DFT results

ScIn2AlN4 [Cmmm] by PET-OMAD-S (machine-learned potential) -> shear modulus (Hill average) 108.2 GPa, Young's modulus (Hill average) 274.7 GPa, Poisson's ratio (Hill average) 0.270, longitudinal speed of sound in a polycrystal 7.209 km/s, transverse speed of sound in a polycrystal 4.047 km/s, elastic Debye temperature 598.5 K